Crystal & Symmetry & System & Method & Result \\
\hline
PtNi2 & I4/mmm & - & DFT-PBE & magnetic moment 0.55 μB/atom \\
scheelite-type strontium molybdate & No. 88 & - & DFT-PBE & calculated smallest direct gap 3.717 eV \\
SrSc$_{2}$ZrO$_{6}$ (strontium scandium zirconium oxide) & No. 155 & - & DFT-PBEsol & hole mass (harmonic mean over directions) 0.840 m_e \\
GaAlAsSb & No. 156 & (0001)-plane biaxial strain: +1.6% & DFT-PBE & lowest optical phonon at the zone centre (negative if imaginary) 53.70 cm⁻¹ \\